First-principles data

rhombohedral YCu3Se3 (R-3), magnesium-for-copper substitution, on 1 of 12 sublattice sites | LDA (remark: doubtful: it includes the strain energy of another functional's geometry) | substitution energy: 0.09 eV
tetragonal Nb4O5 (P42/nmc), lutetium-for-niobium substitution, on 1 of 16 sublattice sites | PBEsol | substitution energy: -1.13 eV